Simulation summary

Rh2WTi (P4/mmm), (001) plane strained biaxially by +0.8% | GGA-PBE | density of states N(E) averaged over approximately EF ± 0.2 eV: 0.900 states/eV per atom | mean carrier speed at the Fermi energy: 3.707 10⁵ m/s | E(ε) − E(0): 2.275 meV atom⁻¹ | average of the two in-plane principal stresses (tension taken as positive): 2.991 GPa
diamond-structure elemental lead | GGA-PBEsol | density of states N(E) averaged over approximately EF ± 0.2 eV: 0.277 states/eV per atom | mean carrier speed at the Fermi energy: 8.233 10⁵ m/s | isotropic shear modulus μ (Hill approximation): 8.87 GPa | E_VRH: 24.29 GPa | c11: 37.19 GPa | c12: 27.61 GPa; vs experimental value: Pb (Fm-3m): shear modulus = 5.59 GPa (293 K, typical value); Pb (fcc, Fm-3m): Young's modulus = 16 GPa (298 K)
Ni3RuGeSi3 (R3) | r²SCAN | density of states N(E) averaged over approximately EF ± 0.2 eV: 0.333 states/eV per atom
SnCuO2 (P4mm) | r²SCAN | density of states N(E) averaged over approximately EF ± 0.2 eV: 0.281 states/eV per atom | mean carrier speed at the Fermi energy: 4.548 10⁵ m/s
ReMoS2Se2 (P-6m2) | DFT-LDA | density of states N(E) averaged over approximately EF ± 0.2 eV: 0.381 states/eV per atom
TaNbNi2Al4 (Cm) | GGA-PBEsol | density of states N(E) averaged over approximately EF ± 0.2 eV: 0.755 states/eV per atom
Co7Mn (P4/mmm), (001) plane strained biaxially by +3% | GGA-PBEsol | density of states N(E) averaged over approximately EF ± 0.2 eV: 1.251 states/eV per atom | DOS spin polarization near EF: -61.83 % | maximum spin magnetic moment on a single atom: 2.870 μ_B | E(ε) − E(0): 9.744 meV atom⁻¹ | average of the two in-plane principal stresses (tension taken as positive): 5.386 GPa
Ti4GeCSn2 (Pm) | GGA-PBEsol | density of states N(E) averaged over approximately EF ± 0.2 eV: 0.696 states/eV per atom
AlKSTe (Pmm2) | GGA-PBE | density of states N(E) averaged over approximately EF ± 0.2 eV: 0.039 states/eV per atom
NiIn2 (P-3m1) | r²SCAN+rVV10 | density of states N(E) averaged over approximately EF ± 0.2 eV: 0.573 states/eV per atom | mean carrier speed at the Fermi energy: 6.256 10⁵ m/s
ordered ZrSi0.5Ge0.5 (Pmn21), (001) plane strained biaxially by -3% | GGA-PBEsol | density of states N(E) averaged over approximately EF ± 0.2 eV: 0.271 states/eV per atom | E(ε) − E(0): 33.04 meV atom⁻¹ | average of the two in-plane principal stresses (tension taken as positive): -10.44 GPa
ordered Ta0.75Nb0.25 (Fm-3m) | GGA-PBEsol | density of states N(E) averaged over approximately EF ± 0.2 eV: 1.357 states/eV per atom | mean carrier speed at the Fermi energy: 5.688 10⁵ m/s | isotropic shear modulus μ (Hill approximation): 61.69 GPa | E_VRH: 168.1 GPa | c11: 283.2 GPa | c12: 163.9 GPa